Computed values

* tetragonal HgCdGeS4 (space group I-4): HSE06+D3 calculated energy band gap 2.47 eV